{"compound": "amorphous form of InGaZnO4", "system": "O atom (neighbours Zn at 2.03 Å (which has 5 O), In at 2.16 Å (5 O), Zn at 2.17 Å (5 O), In at 2.27 Å (5 O); 2.69 Å from the defect) at interstitial H (charge -1; as H on metal; nearest metals In at 1.9 Å, In at 2.0 Å, Zn at 3.3 Å, Zn at 3.3 Å and Ga at 3.3 Å)", "method": "r2SCAN meta-GGA", "remark": "such values missed their lab check; a learned potential made the glass; usually not the lowest form at this charge", "quadrupole coupling C_Q of ¹⁷O [MHz]": 4.61, "field-gradient asymmetry η": 0.14}